DFT results

* LaZn3As3 (space group Pnma, #62): r2SCAN meta-GGA highest phonon frequency 243 cm-1, highest longitudinal phonon frequency at gamma 243 cm-1, mean phonon frequency 137 cm-1, Debye temperature of the mean phonon frequency 263 K, widest phonon gap 0 cm-1, zero point energy 25.5 meV/atom
* Cs3W2Cl9 (space group P6_3/mmc, #194): r²SCAN+U+rVV10 highest phonon frequency 326 cm-1, mean phonon frequency 144 cm-1, Debye temperature of the mean phonon frequency 277 K, widest phonon gap 43 cm-1, zero point energy 26.8 meV/atom, isochoric specific heat at 298 K 0.305 J/(g K)
* skutterudite CoAs3: r2SCAN meta-GGA (remark: may be too low, without LO-TO splitting) highest phonon frequency 327 cm-1
* wurtzite BP: r2SCAN meta-GGA highest phonon frequency 819 cm-1, highest longitudinal phonon frequency at gamma 819 cm-1, mean phonon frequency 550 cm-1, Debye temperature of the mean phonon frequency 1055 K, widest phonon gap 145 cm-1, zero point energy 102.3 meV/atom; vs observed: BP (F-43m): zone-centre LO phonon = 102 meV; BP (adamantine, F-43m): Debye temperature = 975 K (single crystal)
* PbZrO3 (space group P21/c): r2SCAN meta-GGA highest phonon frequency 703 cm-1, mean phonon frequency 286 cm-1, Debye temperature of the mean phonon frequency 549 K, widest phonon gap 0 cm-1, zero point energy 53.2 meV/atom, isochoric specific heat at 298 K 0.298 J/(g K)
* IrSbS4 (space group C2/m): r²SCAN+rVV10 highest phonon frequency 365 cm-1, mean phonon frequency 242 cm-1, Debye temperature of the mean phonon frequency 464 K, widest phonon gap 19 cm-1, zero point energy 45.0 meV/atom, isochoric specific heat at 298 K 0.298 J/(g K)
* YbBr2 (space group Pbcn, #60): r²SCAN+rVV10 highest phonon frequency 173 cm-1, highest longitudinal phonon frequency at gamma 173 cm-1, mean phonon frequency 93 cm-1, Debye temperature of the mean phonon frequency 178 K, widest phonon gap 0 cm-1, zero point energy 17.2 meV/atom
* Ti2Ga3 (space group P4/m, #83): r2SCAN meta-GGA highest phonon frequency 303 cm-1, mean phonon frequency 188 cm-1, Debye temperature of the mean phonon frequency 361 K, widest phonon gap 0 cm-1, zero point energy 35.0 meV/atom, isochoric specific heat at 298 K 0.380 J/(g K)